Simulation summary

bare W(110), reaction Mo(NMe2)4 → C8H23MoN4* + H* (by C-H scission; Mo(NMe2)4 = tetrakis(dimethylamido)molybdenum) at a full inhibitor layer of acetic acid (bound by AcOH → C2H3O2* + ½ H2; 7.4 per nm²), less one molecule per cell,, 1.48 nm² cell by r2SCAN+rVV10 (remark: an unconfirmed saddle; the inhibitors move aside, over an unknown barrier) => Bader charge of the reacting W atom at the transition state 0.21 e, Bader charge of the reacting C atom at the transition state 0.53 e, Bader charge of the reacting H atom at the transition state -0.30 e
α-Al2O3, C_O-N_O associate, charge +2, spin 1/2, about C1 symmetry by r2SCAN on HSE06 geometries => net spin on all the Al atoms 0.14 electrons, net spin on all the C atoms 0.55 electrons, net spin on all the N atoms 0.13 electrons, net spin on all the O atoms 0.18 electrons
reaction of surface-bound MoO(NH2)Cl4 with one hydrogen adatom that leaves MoO(NH2)Cl3 and HCl adsorbed on the Mo/N-terminated (001) face of beta-phase Mo2N by r2SCAN+rVV10//rev-vdW-DF2 (remark: this method puts whole depositions too far uphill; may include the slab's own magnetism) => reaction energy (each species adsorbed separately) -0.30 eV
OH-terminated amorphous SiO2 (4.1 OH nm⁻²), reaction O-H* + Hf(MeCp)2Me(OMe) → O-Hf(MeCp)2Me* + MeOH (Hf(MeCp)2Me(OMe) = methoxo(methyl)bis(methylcyclopentadienyl)hafnium) at a full inhibitor layer of acetic acid (bound by AcOH + OH* → C2H3O2* + H2O; 3.4 per nm²), 1.45 nm² cell, gas at 10 Pa by transition-state theory on r2SCAN+rVV10 (remark: not checked against measurements; a spectator ligand has slipped on or left its metal; from a constrained structure, not a true saddle; one patch of a glass that a learned potential made; the slab has a lower form; with estimated vibrations) => log10 of the prefactor of the reaction from the adsorbed state in s⁻¹ (250 °C) 10.1, log10 of the rate constant of the reaction from the adsorbed state in s⁻¹ (250 °C) -9.5
bare Ru(0001) slab, reaction Ru(PhEt)(Et-chd) → Ru(PhEt)* + Et-chd* (Ru(PhEt)(Et-chd) = (1-ethyl-1,4-cyclohexadiene)(ethylbenzene)ruthenium) at a full inhibitor layer of acetylacetone (enol) (bound by Hacac → C5H7O2* + ½ H2; 2.5 per nm²), less one molecule per cell,, 1.57 nm² cell, gas at 10 Pa by transition-state theory on r2SCAN+rVV10 (remark: not checked against measurements; from a constrained structure, not a true saddle; the inhibitors move aside, over an unknown barrier; with estimated vibrations) => log10 of the prefactor of the reaction from the adsorbed state in s⁻¹ (250 °C) 15.0, log10 of the rate constant of the reaction from the adsorbed state in s⁻¹ (250 °C) -10.9
CH3NCH2 adsorbed on Ni/Si-terminated NiSi(010) (axes b < a < c) by detailed balance with unit sticking on RPBE//rev-vdW-DF2 (remark: the same calculation in rev-vdW-DF2 missed its lab check on binding energies) => log10 of the desorption rate constant in s⁻¹ (200 °C) 3.1, log10 of the desorption rate constant in s⁻¹ (300 °C) 5.7, log10 of the desorption rate constant in s⁻¹ (400 °C) 7.5
gas-phase reaction Ru(thd)2(CO)2 → Ru(thd)(CO)2 + thd, thd: 2,2,6,6-tetramethyl-3,5-heptanedionato by ωB97M(2)//PBE0-D3(BJ) (remark: not checked against measurements) => bond dissociation enthalpy at 298 K 357.8 kJ/mol
gas-phase DEA reaction ZrF3Cl + e⁻ → ZrF2Cl⁻ + F by CCSD(T)//ωB97X-D3(BJ) (remark: not checked against measurements) => thermochemical threshold energy at 0 K 5.42 eV
wurtzite AlN alloyed with Sc at 33.3% of cation sites, with Sc filling contiguous (0001) planes in turn, stress-free, Al32Sc16N48 cell, uniform polarization reversal through the layered hexagonal structure by LDA (remark: the same calculation in r2SCAN+rVV10 missed its lab check; real films switch at far lower fields) => intrinsic coercive field from the path's steepest slope (forward) 12.8 MV/cm, intrinsic coercive field from the path's steepest slope (backward) 12.8 MV/cm
aqueous oxidation of the Si-P bond of SiH2(OH)-PH2 (a cluster model of phosphorus-doped silicon) by HO2⁻, 3 further explicit waters, etchant at 1 mol/L, multistep oxidation by ωB97M-V/SMD//B3LYP-D4 (remark: this method missed its lab check) => Gibbs energy of the reactant complex relative to the separated reactants (25 °C) -14.0 kJ/mol, Gibbs energy of the first transition state relative to the separated reactants (Si-O forms, 25 °C) 21.2 kJ/mol, Gibbs energy of the intermediate relative to the separated reactants (adduct, 25 °C) -3.1 kJ/mol, Gibbs energy of the second transition state relative to the separated reactants (P-O forms, Si-P breaks, O-O breaks and H transfer, 25 °C) 33.8 kJ/mol, Gibbs energy of the product complex relative to the separated reactants (25 °C) -415.0 kJ/mol
single gas-phase pair of neutral Ti atoms, lowest electronic state found, relative to the separate atoms by scalar-relativistic CCSD(T) (remark: not checked against measurements) => interaction energy (0.6 Å apart) 538.7 eV, interaction energy (0.7 Å apart) 293.9 eV, interaction energy (0.8 Å apart) 169.7 eV, interaction energy (0.9 Å apart) 106.9 eV, interaction energy (1 Å apart) 65.67 eV, interaction energy (1.1 Å apart) 40.25 eV
amorphous oxide with a metal composition of In:Ga:Zn = 2:1:3, O atom (bonded to 4 In; 3.79 Å from the defect) at an O vacancy holding one H (charge +1; as H on metal; the missing O was bonded to 2 In and 1 Zn; nearest metals Zn at 1.8 Å, In at 2.0 Å, In at 2.3 Å, In at 3.3 Å and Zn at 3.5 Å) by r2SCAN (remark: such values missed their lab check; a learned potential made the glass) => quadrupole coupling C_Q of ¹⁷O -1.55 MHz, field-gradient asymmetry η 0.79
zinc blende AlN with Cr on 33.3% of the cation sites, stress-free, one quasi-random Al32Cr16N48 cell by HSE06 on r2SCAN+rVV10 geometries (remark: not checked against measurements; an electronic state is unsure) => highest filled level relative to the wurtzite phase's (aligned at the anions) 0.26 eV, lowest empty level relative to the wurtzite phase's (aligned at the anions) 0.08 eV
overall ALD reaction Mo(CH2CHCHCH2)3(g) + 24 N2O(g) → Mo(s) + 12 CO2(g) + 9 H2(g) + 24 N2(g) by r2SCAN+rVV10//rev-vdW-DF2 (remark: this method missed its lab check, putting depositions too far uphill) => electronic reaction energy -57.11 eV, reaction free energy with each gas at 1 bar (200 °C) -73.07 eV, reaction free energy with each gas at 1 bar (300 °C) -75.86 eV, reaction free energy with each gas at 1 bar (400 °C) -78.70 eV
amorphous WO3 with 4.1 OH per nm² (a model of tungsten's native oxide), tetrakis(dimethylamido)hafnium adsorbed on a full inhibitor layer of bis(dimethylamino)dimethylsilane (bound by SiMe2(NMe2)2 + 2 H* → SiC4H13N* + C2H7N; 2.0 per nm²), less one molecule per cell,, 1.46 nm² cell by transition-state theory on rev-vdW-DF2//r2SCAN+rVV10 (remark: not checked against measurements; one patch of a glass that a learned potential made; with estimated vibrations) => Arrhenius activation energy of molecular desorption (250 °C) 0.71 eV, log10 of the rate constant of molecular desorption in s⁻¹ (150 °C) 10.6, log10 of the rate constant of molecular desorption in s⁻¹ (250 °C) 12.2
gaseous Co(SiCl3)(CO)2⁺, doublet, cation of: dicarbonyl(trichlorosilyl)cobalt by ωB97X-D3(BJ) => zero-point energy 0.633 eV
reaction of adsorbed Al(CH3CH(CH2)CH3) with adsorbed H to form adsorbed Al and adsorbed CH3CH(CH3)CH3 on the Al/Rh-terminated RhAl(110) surface by rev-vdW-DF2 => Al-C distance in the transition state (breaking bond) 2.18 Å, C-H distance in the transition state (forming bond) 1.46 Å, magnitude of the transition state's imaginary frequency (rigid slab) 1236 cm-1, net Bader charge on the adsorbate in the transition state 0.98 e, zero-point correction to the forward barrier -0.02 eV
amorphous oxide with a metal composition of In:Ga:Zn = 1:1:2, In atom (bonded to 6 O; 3.74 Å from the defect) at an O vacancy holding one H (charge +1; as H on metal; the missing O was bonded to 1 In, 1 Ga and 2 Zn; nearest metals Zn at 2.0 Å, Zn at 2.0 Å, In at 2.2 Å, Ga at 2.5 Å and Zn at 3.4 Å) by r2SCAN (remark: such values missed their lab check, which had only other elements; a learned potential made the glass) => quadrupole coupling C_Q of ¹¹⁵In 197 MHz, field-gradient asymmetry η 0.32
amorphous InGaZnO4 with a low mass density of 4.75 g cm⁻³, H atom (neighbours Zn at 1.72 Å (which has 3 O), In at 2.20 Å (5 O), In at 2.21 Å (5 O); nearest O at 2.37 and 2.64 Å) at interstitial H (charge -1; as H on metal; nearest metals Zn at 1.7 Å, In at 2.2 Å, In at 2.2 Å, Ga at 2.9 Å and In at 3.3 Å) by LAK on r2SCAN geometries (remark: such values missed their lab check, which had only other elements; a learned potential made the glass; usually not the lowest form at this charge; includes a lasting rearrangement of the glass) => quadrupole coupling C_Q of ²H 0.046 MHz, field-gradient asymmetry η 0.42
amorphous In-Zn-O with In:Zn = 5:1, O vacancy holding one H (charge 0; as H on metal; the missing O was bonded to 3 In and 1 Zn; nearest metals Zn at 2.1 Å, In at 2.1 Å, In at 2.2 Å, In at 2.4 Å and In at 3.4 Å) by r2SCAN (remark: not checked against measurements; a learned potential made the glass; it may ionize in a larger cell; this form is never the stable one in HSE06) => standard deviation of the whole ESR pattern from In, Ga and H hyperfine splittings 427.3 mT, standard deviation of the whole ESR pattern from In, Ga and H hyperfine splittings (without the nucleus that adds most) 13.7 mT, participation ratio of the spin (as a share of a cell of about 170 atoms) 0.038
HfF4 surface with (100) orientation, reaction Hf(NH3)2* + 4 F* → Hf vacancy + HfF4(NH3)2(g) at a top Hf atom (originally bonded to 6 F), 1.52 nm² cell by r2SCAN+rVV10 (remark: not checked against measurements) => desorption energy of the etch product 4.54 eV
amorphous-state AlOF, reaction Al* + 3 F* + 3 HCOOH(g) → Al vacancy + Al(HCOO)3(g) + 3 HF(g) at a top Al atom (originally bonded to 4 F and 2 O), in a rebuilt form of the surface, 1.39 nm² cell by HSE06-D3(BJ)//r2SCAN+rVV10 (remark: r2SCAN+rVV10 missed its lab check on which materials etch; one site of one small amorphous model) => overall reaction energy per atom removed 5.12 eV
2H-WSe2 (space group P63/mmc), B on Se's site by DD-RSH-CAM => transition level above valence band (0/-1) 0.27 eV, transition level below conduction band (0/-1) 1.24 eV
H-terminated Ge(100)-(2×1) (one H per dimer atom), band of the scissor of CH2 bonded to C and N (mixed with the antisymmetric deformation of CH3 bonded to C; 3 modes per cell) at the reacting site after the step Ge-H* + Hf(NEtMe)4 → Ge-Hf(NEtMe)3* + HNEtMe, 1.3 nm² cell by rev-vdW-DF2 (remark: not checked against measurements; the product may have lower forms) => infrared intensity (per cell, field normal to the surface) 1.5 km/mol
ligand substitution [Al(H2O)6]³⁺ + C3H6NO3⁻ → [Al(C3H6NO3)(H2O)4]²⁺ + 2 H2O in water, ligand, in any protonation state: L-serinate by PBE0-D3(BJ)/SMD//B3LYP-D4 with 12 explicit outer waters (remark: the same calculation in ωB97M-V/SMD missed its lab check; the method's mean absolute error on like measurements is 2.2 log units) => log10 of the binding constant at 25 °C 8.5
Rh(111) (clean surface), surface Rh atom (bonded to 9 Rh, and to C of the adsorbate; 0.1 Å above the adsorbate-free surface's top heavy atom; one of 2 alike) beside reacted thiophene (rearranged), coverage 1.01 per nm² by PBEsol ΔSCF on r2SCAN+rVV10 geometries (remark: its lab check passed, but had no case like this; other products may be lower) => core-level Rh 3d5/2 binding energy (from the Fermi level, calibrated to one measured line) 307.02 eV, core-level Rh 3d5/2 binding-energy shift (relative to the substrate's own line) -0.19 eV
F⁻-induced Si–N bond scission in Si(NH2)3-N(SiH3)2 (a cluster representing silicon nitride) in water, 3 further explicit waters, etchant at 1 mol/L, associative path by DLPNO-CCSD(T)/CBS//B3LYP-D4 plus ωB97M-V/SMD solvation (remark: this method missed its lab check) => Gibbs energy of the reactant complex relative to the separated reactants (25 °C) 30.5 kJ/mol, Gibbs energy of the first transition state relative to the separated reactants (Si-F forms, 25 °C) 59.4 kJ/mol, Gibbs energy of the intermediate relative to the separated reactants (adduct, 25 °C) 52.1 kJ/mol, Gibbs energy of the second transition state relative to the separated reactants (Si-N breaks, 25 °C) 88.2 kJ/mol, Gibbs energy of the product complex relative to the separated reactants (25 °C) 17.5 kJ/mol
anatase TiO2, point defect N_O, charge 0, spin 1/2, about C2v symmetry, nucleus: Ti with 5 O at 1.92 to 2.00 Å and 1 N at 2.07 Å, 2.07 Å from the atom with the most spin by DD-PBE0 on HSE06 geometries (remark: this charge is never the stable one) => isotropic ⁴⁷Ti hyperfine coupling a 3.16 MHz, axial ⁴⁷Ti hyperfine coupling b (A∥ = a + 2b) -0.47 MHz, quadrupole coupling eQVzz/h of ⁴⁷Ti -6.15 MHz, net spin on the atom (in its Voronoi cell) 0.008 electrons
aqueous cleavage of the Ge-O bond of Ge(OH)3-OSiH3 (a cluster model of SiGe's oxide) by H2O2 (keeping its O-O bond), 3 further explicit waters, etchant at 1 mol/L, associative path by PBE0-D3(BJ)/SMD//B3LYP-D4 (remark: this method missed its lab check) => Gibbs energy barrier at 25 °C (largest rise from the reactants or any minimum reached first) 70.1 kJ/mol, log10 of the Eyring rate per bond in s⁻¹ (25 °C, 1 mol/L of etchant) 0.5
hexagonal La2O3 (space group P-3m1), Sb on La's site, charge 0, atom: Sb with 4 O at 2.05 to 2.14 Å, part of the defect by r2SCAN => Bader charge of Sb (ground state) 1.87 e
clean (10-10) surface of GaN, reacted H2S (split into SH (on Ga) and H (on N)), coverage 1.01 per nm² by r2SCAN on r2SCAN+rVV10 geometries (remark: other products may be lower) => shift of the vacuum level by the adsorbate (relative to the adsorbate-free surface) 0.21 eV
Nb (space group Im-3m), bound vacancy–oxygen pair, O next to 5 Nb, including the vacancy's formation, O taken from H2O with release of H2 by r2SCAN+rVV10 on rescaled r2SCAN geometries (remark: not checked against measurements) => solution energy (without zero-point energy) 0.23 eV, solution energy (with zero-point energy from r2SCAN) 0.00 eV